DFT results

1. trigonal FOY, lithium at an interstitial site: DFT-HSE06 (remark: this charge state isn't settled) distance from the Li atom to its nearest neighbour, F (charge -1) 2.00 Å